We ran PET-OMAD-S (machine-learned potential) on Zr4WC5 in R-3m (+2% biaxial strain parallel to (0001)) and found that its volume is 12.4 A^3/atom.